Simulation summary

Compound & Space group & Method & Average QTAIM charge of Dy [e] & Average QTAIM charge of Te [e] & Average QTAIM charge of O [e] \\
\hline
Dy2Te5O13 & P-1 & r2SCAN+rVV10 & 2.28 & 2.41 & -1.28 \\